Simulation summary

NiTa2S6 in C2/m by MACE-MPA-0 (machine-learned potential) (remark: doubtful: it includes the strain energy of another functional's geometry) -> formation energy -0.8 eV per atom
Hg2Cd3S2Se3 in R3m, No. 160 by DFT-LDA (remark: doubtful: it includes the strain energy of another functional's geometry) -> formation energy -0.4 eV per atom
Ti-Co-Al compound Ti3Co2Al3 in P-62m, No. 189 by r2SCAN meta-GGA -> formation energy -0.4 eV per atom
Ag2BeGeS4 in I-4, No. 82 by r2SCAN meta-GGA -> formation energy -0.6 eV per atom
Sc6As4TeS in C2/m, No. 12 by PET-MAD-S 1.6 (machine-learned potential) -> formation energy -1.7 eV per atom
GdCuOSe in P4/nmm by SevenNet-0 (machine-learned potential) -> formation energy -2.0 eV per atom
Y2OS2 in P2_1/c, No. 14 by HSE06 hybrid DFT -> formation energy -2.9 eV per atom
Sr-La-In compound SrLaIn in P6_3/mmc, No. 194 by DFT-LDA (remark: doubtful: it includes the strain energy of another functional's geometry) -> formation energy -0.4 eV per atom
La-Ag-Cu compound La2AgCu in Pmn2_1, No. 31 by HSE06 hybrid DFT (remark: doubtful: it includes the strain energy of another functional's geometry) -> formation energy -0.2 eV per atom
CdK2Cs2AsP in R3m, No. 160 by HSE06 hybrid DFT -> formation energy -0.4 eV per atom
CdHgS2 (cadmium mercury sulfide) in P3m1, No. 156 by HSE06 hybrid DFT (remark: doubtful: it includes the strain energy of another functional's geometry) -> formation energy -0.5 eV per atom
Bi2SeO6 in Ccce, No. 68 by r2SCAN meta-GGA -> formation energy -1.1 eV per atom
Nb2VS6 (niobium vanadium sulfide) in Cm, No. 8 by DFT-LDA (remark: doubtful: it includes the strain energy of another functional's geometry) -> formation energy -1.2 eV per atom
yttrium hypocarbide in P-3m1, No. 164 by HSE06 hybrid DFT (remark: doubtful: it includes the strain energy of another functional's geometry) -> formation energy -0.4 eV per atom
W4Te5S3 in Cm, No. 8 by optPBE-vdW -> formation energy -0.3 eV per atom
K4SnPbSe2Te2 in Pm by DFT-LDA (remark: doubtful: it includes the strain energy of another functional's geometry) -> formation energy -0.8 eV per atom